crystal & symmetry & functional & volume [Å³/atom] \\
\hline
Na2Al2Sb2O7 & P-3 & PBE & 16 \\